| compound | symmetry | system | method | remark | formation energy with the Fermi level at midgap [eV] |
|---|---|---|---|---|---|
| ZnO | - | Cl dopant on an O site, in the growth that favours it most | r2SCAN with HSE06 band edges | further charges may be stable | -0.50 |
| La2Si2O7 | P1 | interstitial Si, in the growth that favours it most | r2SCAN with HSE06 band edges | further charges may be stable | 1.46 |